First-principles data

Formula & Case & Method & Remark & Result \\
\hline
amorphous SiO2 with 4.1 F per nm² & C atom (bonded to 3 H and O) of intact adsorbed Hf(MeCp)2Me(OMe), coverage 0.69 per nm² & PBEsol ΔSCF on r2SCAN+rVV10 geometries & its lab check passed, but had no case like this; one small patch, and a learned potential made the glass; the surface is metastable, as it has a lower form; partly dissociated, with a bond stretched by over 18% & core-level C 1s binding energy (from the vacuum level of the adsorbate-free surface, calibrated to one measured line) 292.09 eV \\
clean (111) surface of aluminum & C atom (bonded to H, 2 C and Zr; one of 5 alike) of intact adsorbed ZrCp(NMe2)3, adsorption density 0.91 nm⁻² & PBEsol ΔSCF on r2SCAN+rVV10 geometries & its lab check passed, but had no case like this; partly dissociated, with a bond stretched by over 18% & core-level C 1s binding energy (from the Fermi level, calibrated to one measured line) 285.11 eV \\
bare Si(100), with buckled dimers (p(2×2)) & C atom (bonded to 3 H and N; one of 4 alike) of intact adsorbed Hf(NEtMe)4, coverage 0.42 per nm² & PBEsol ΔSCF on r2SCAN+rVV10 geometries & its lab check passed, but had no case like this & core-level C 1s binding energy (from the vacuum level of the adsorbate-free surface, calibrated to one measured line) 290.84 eV \\
GaAs(100)-(2×2), ending in As dimers with one H each & C atom (in C5H16NSi, which has no bond to the surface; bonded to 3 H and Si; C-Si 1.85 Å; one of 2 alike) of reacted SiMe3(NMe2) (turned into C5H16NSi (with H from the slab, with no bond to the surface)), adsorption density 0.78 nm⁻² & HSE06 ΔSCF on r2SCAN+rVV10 geometries & its lab check passed, but had no case like this; other products may be lower & core-level C 1s binding energy (from the vacuum level of the adsorbate-free surface, calibrated to one measured line) 289.83 eV \\
clean m-HfO$_{2}$($\bar{1}$11) & C atom (bonded to H and 2 C; one of 4 alike) of intact adsorbed MgCp2, adsorption density 0.76 nm⁻² & HSE06 ΔSCF on r2SCAN+rVV10 geometries & its lab check passed, but had no case like this; partly dissociated, with a bond stretched by over 18% & core-level C 1s binding energy (from the vacuum level of the adsorbate-free surface, calibrated to one measured line) 289.23 eV \\
amorphous Si$_{3}$N$_{4}$ surface with 4.3 NH$_{2}$ and 4.3 NH groups per nm² & C atom (in a molecule with no bond to the surface; bonded to 2 H and 2 C; 1.5 Å above the adsorbate-free surface's top heavy atom) of intact adsorbed Ru(EtCp)2, adsorption density 0.86 nm⁻² & r2SCAN ΔSCF on r2SCAN+rVV10 geometries & its lab check passed, but had no case like this; one small patch, and a learned potential made the glass; the surface is metastable, as it has a lower form & core-level C 1s binding energy (from the vacuum level of the adsorbate-free surface, calibrated to one measured line) 288.99 eV \\
unfunctionalized (10$\bar{1}$0) face of ZnO in the wurtzite structure & C atom (in CH3; bonded to 3 H, and to Zn of the surface) of the adsorbed product of the step AlMe2(OiPr) → AlMe(OiPr)* + Me*, adsorption density 0.75 nm⁻² & HSE06 ΔSCF on r2SCAN+rVV10 geometries & its lab check passed, but had no case like this; the product may have lower forms & core-level C 1s binding energy (from the vacuum level of the adsorbate-free surface, calibrated to one measured line) 287.80 eV \\
clean amorphous Al$_{2}$O$_{3}$ surface & C atom (in CH3; bonded to 3 H, and to Al of the surface) of reacted SiMe3(NMe2) (split into C4H12NSi (on Al and O) and CH3 (on Al)), adsorption density 0.90 nm⁻² & PBEsol ΔSCF on r2SCAN+rVV10 geometries & its lab check passed, but had no case like this; one small patch, and a learned potential made the glass; other products may be lower & core-level C 1s binding energy (from the vacuum level of the adsorbate-free surface, calibrated to one measured line) 289.07 eV \\